Calculated properties

formula	case	functional	Hirshfeld spin population on the arsine ligand
gaseous NiCl2(AsH3)⁻	doublet, anion of: (arsine)dichloronickel	ωB97X-D3(BJ)	0.03